a Si dangling bond (backed by three C) near the interface of nitrided SiO2 on the polar faces of 4H-SiC, 0.7 Å into the 4H-SiC from interface 1, the Si face, (0001), of 4H-SiC against nitrided SiO2, total charge 0, reaction: Si-H + HF → Si-F + H2 by r²SCAN+rVV10 + transition-state theory with a kT/h prefactor (remark: one path at one site in one model; the products have a lower arrangement; not checked against measurements) => log10 k_−1 (k_−1 in s⁻¹, reverse step, ZPE-corrected) at 125 °C -20.0, log10 k_−1 (k_−1 in s⁻¹, reverse step, ZPE-corrected) at 400 °C -6.3